Compound; Space group; Case; Method; Remark; Result
cubic C; #227; nitrogen–germanium defect pair (N_C–Ge_C), lowest formation energy configuration for each q; DD-r2SCAN; -; "lowest principal elastic dipole moment at charge -1 and EF = Ev (positive sign: defect expands the lattice) 16.3 eV; P2 (principal elastic dipole components ordered P1 ≤ P2 ≤ P3, positive = expansive), q = -1, EF = E_VBM 31.7 eV; largest elastic dipole eigenvalue at charge -1, Fermi energy at the valence-band maximum (positive if the lattice expands) 65.5 eV"
manganese-doped 2H-WS2 (P63/mmc) at a doping level of 7.7×10²⁰ atoms/cm³ (4.17% W-site substitution); -; bulk, neutral dopants in a periodic supercell, pristine r2SCAN+rVV10 lattice constants, C2v site symmetry, SOC neglected; LAK on r2SCAN+rVV10 geometries; "not checked against measurements; another form is close in energy, and other methods may prefer it"; "energy of the electron valley a fraction 0.25 from K toward H, referenced to the CBM, undoped host 0.164 eV; shift on doping of the conduction valley located 0.25 of the way from K to H relative to the conduction band minimum -0.051 eV"
beta-Ga2O3; #12; lithium–chlorine defect pair (Li_Ga–Cl_O), charge 0, spin 1/2, on the Ga site with 4 O at a mean 1.84 Å and the O site with 3 Ga at a mean 1.91 Å, about C1 symmetry, nucleus: Ga with 4 O at 1.82 to 1.89 Å, 1.89 Å from the atom with the most spin; HSE06; the isotropic part lacks core polarization; "⁶⁹Ga isotropic hyperfine coupling -76.7 MHz; Ga-69 dipolar hyperfine constant A_dip (A∥ = A_iso + 2A_dip) 1.37 MHz"
monoclinic HfO2; -; sulfur–lanthanum defect pair (S_O–La_Hf), O site (3 × Hf, 2.04–2.14 Å), q = +1; r2SCAN; such values missed their lab check; "O 1s initial-state CLS (binding-energy scale, perfect-crystal reference) of one atom at a distance of 4.3 Å from the defect centre 0.47 eV; O 1s initial-state CLS (binding-energy scale, perfect-crystal reference) of one atom at a distance of 4.5 Å from the defect centre 0.65 eV; O 1s initial-state CLS (binding-energy scale, perfect-crystal reference) of one atom at a distance of 5.1 Å from the defect centre 0.39 eV"
SiH3CH3(ads) → SiH2CH3(ads) + H(ads) on Si-terminated PtSi(011), axes b < a < c, at an Pt precoverage of 17.7 nm⁻²; -; supercell area of 1.58 nm²; rev-vdW-DF2; "not checked against measurements; an adsorbed state may be short-lived; it may split as it lands"; ΔE_rxn (species adsorbed separately) -1.15 eV
clean α-Al2O3(0001); -; "Cl atom (in BCl2; bonded to B) of the adsorbed product of the step BCl3 → BCl2* + Cl*, adsorbed at an areal density of 0.73/nm²"; r2SCAN+rVV10; the product may have lower forms; "d(Cl–B) 1.75 angstrom; z coordinate relative to the highest non-hydrogen atom of the slab without adsorbate 2.4 angstrom"
initially bare tetragonal SrTiO3(001), SrO-ended, after replacing 0.8 O per nm² by S; -; 1.21 nm² supercell; rev-vdW-DF2//r2SCAN+rVV10; -; vacuum level shift relative to the unmodified surface, referenced to the electrostatic potential deep in the slab 0.68 eV
CoH(PF3)4 adsorbate on the silicon-terminated (111) face of CoSi2 already covered by 16.1 additional silicon atoms per square nanometer; -; supercell area of 1.49 nm²; optB88-vdW//rev-vdW-DF2; the same calculation in rev-vdW-DF2 missed its lab check on clean surfaces; "adsorption energy ΔE_ads (exothermic negative) -0.71 eV; shift in adsorption energy vs. the clean surface (positive if weaker) 0.03 eV"
gaseous Fe(iPr-amd)2; -; name: bis(N,N'-diisopropylacetamidinato)iron; r2SCAN-D4//ωB97X-D3(BJ); "not checked against measurements; more diffuse functions might bind the anion more; the ion is at best metastable"; "adiabatic electron affinity -0.05 eV; VDE of the anion 0.41 eV"
the aqueous cleavage of the Si-O bond of Si(OSiH3)(OH)2-OSiH3 (a cluster model of SiO2) by F⁻; -; 4 further explicit waters, etchant at 1 mol/L, associative path; ωB97M-V/C-PCM//B3LYP-D4; this method missed its lab check; "ΔGRC relative to isolated reactants (T = 25 °C) 6.9 kJ mol⁻¹; ΔG‡(TS1) vs. separated reactants (Si–F formation, 25 °C) 36.6 kJ mol⁻¹; ΔGIM relative to the sum of the isolated reactants (adduct intermediate, T = 25 °C) 20.3 kJ mol⁻¹; Gibbs energy at 25 °C of the second transition state, where the silicon–oxygen bond breaks, referenced to infinitely separated reactants 55.1 kJ mol⁻¹; G(product complex) − G(separated reactants) at 25 °C 25.2 kJ mol⁻¹"
isolated slab with 6 metal-atom layers built from bulk ferroelectric Pca21 Hf0.5Zr0.5O2 in the (001) orientation; -; HCl coverage of 1 per 26 Å² on each side, polar axis along [001], Hf and Zr on alternating planes, faces identified by the as-cut polarization; PBEsol on r2SCAN+rVV10 geometries; "not checked against measurements; the film left that phase as it relaxed, and what it became depends on the search"; "surface excess energy per unit area relative to the parent crystal and gaseous HCl at 0 K, averaged over both sides 0.266 J m⁻²; energy with respect to the bulk monoclinic (P21/c) phase and isolated HCl at 0 K 128.9 meV per cation"
wurtzite ZnO; -; sulfur–copper defect pair (S_O–Cu_Zn), charge +2, spin 1/2, about C1 symmetry, nucleus: Cu with 2 O at 1.82 Å, 1 S at 2.18 Å and 2 Zn at 2.59 to 2.72 Å, part of the defect and with the most spin; r2SCAN on HSE06 geometries; "transition-metal guests' couplings missed their lab check; the orbital term is left out, and may be large"; axial hyperfine parameter b of copper-63 (A∥ = a_iso + 2b) -166 MHz
wurtzite GaN; #186; sulfur–cadmium defect pair (S_N–Cd_Ga), charge +1, spin 1/2, about C1 symmetry, nucleus: S with 3 Ga at 2.22 to 2.24 Å and 1 Cd at 2.40 Å, part of the defect, 3.48 Å from the atom with the most spin; r2SCAN on HSE06 geometries; -; "CQ(³³S) 7.15 MHz; ∫(ρ↑ − ρ↓) dV over the atom's Voronoi cell 0.013 electrons"
In-Ga-O in the amorphous phase (In:Ga at. ratio 1:5); -; "O atom (bonded to 1 In and 2 Ga; 3.60 Å from the defect) at interstitial H (charge -1; as H on metal; nearest metals Ga at 1.7 Å, In at 1.8 Å, Ga at 2.3 Å, In at 2.8 Å and Ga at 3.6 Å)"; r2SCAN; "such values missed their lab check; a learned potential made the glass; usually not the lowest form at this charge"; "¹⁷O quadrupolar coupling constant C_Q 4.67 MHz; EFG asymmetry parameter η 0.78"
hafnon (HfSiO4); -; yttrium–yttrium defect pair (Y_Hf–Y_Hf), charge 0, spin 1, about C2h symmetry, nucleus: O with 1 Si at 1.59 Å, 1 Hf at 2.10 Å and 1 Y at 2.36 Å, 2.49 Å from the atom with the most spin, mean of 2 alike; HSE06; -; "¹⁷O HFC principal value Aii (lowest in magnitude) 1.65 MHz; oxygen-17 hyperfine interaction tensor eigenvalue with the middle absolute value 2.06 MHz; ¹⁷O HFC principal value Aii (greatest in magnitude) -4.18 MHz; core-polarization contribution to the ¹⁷O isotropic hyperfine coupling constant 1.68 MHz"
amorphous 5:1:6 indium-gallium-zinc oxide; -; "O atom (neighbours Zn at 1.91 Å (which has 4 O), Zn at 2.06 Å (4 O), Zn at 2.07 Å (4 O), In at 2.14 Å (2 O); 3.1 Å from the defect) at an O vacancy holding one H (charge 0; as H on metal; the missing O was bonded to 2 In and 2 Zn; nearest metals In at 1.6 Å, In at 2.1 Å, Zn at 2.3 Å, Zn at 3.1 Å and Zn at 3.5 Å)"; HSE06 on r2SCAN geometries; "not checked against measurements; a learned potential made the glass; it may ionize in a larger cell; this form is never the stable one in HSE06"; "¹⁷O Fermi contact term -50.4 MHz; principal ¹⁷O HFCC (smallest in magnitude) -39.3 MHz; oxygen-17 principal hyperfine parameter A of intermediate magnitude -39.5 MHz; largest-magnitude principal component of the oxygen-17 hyperfine interaction -72.4 MHz"